DFT results

r2SCAN predicts that monoclinic La8PdSn2 (space group C2/m) has a bulk resistivity times mean free path along the axis where the product is largest of 39.8 ×10⁻¹⁶ Ω m². r2SCAN gives tetragonal CaGeP (space group P4/nmm) a bulk resistivity times mean free path along the axis where the product is largest of 53.3 ×10⁻¹⁶ Ω m². r2SCAN predicts that orthorhombic Mn2Pd5Zn (space group Pbam) has a bulk resistivity times mean free path along the axis where the product is largest of 19.5 ×10⁻¹⁶ Ω m² and a spin polarization of the current of 30 %. r2SCAN gives trigonal ordered SrNi2Ge0.5Si0.5 (space group P-3m1) a bulk resistivity times mean free path along the axis where the product is largest of 105 ×10⁻¹⁶ Ω m². r2SCAN gives orthorhombic Ta5V (space group Cmcm) a bulk resistivity times mean free path along the axis where the product is largest of 42.2 ×10⁻¹⁶ Ω m². r2SCAN gives Sc8Fe2Zn (space group Imm2) a bulk resistivity times mean free path along the axis where the product is largest of 66.1 ×10⁻¹⁶ Ω m². r2SCAN gives orthorhombic Co6Hf5Mg (space group Immm) a bulk resistivity times mean free path along the axis where the product is largest of 29.4 ×10⁻¹⁶ Ω m² and a spin polarization of the current of 71 %. r2SCAN predicts that orthorhombic Ag14AuZn (space group Amm2) has a bulk resistivity times mean free path along the axis where the product is largest of 14.1 ×10⁻¹⁶ Ω m².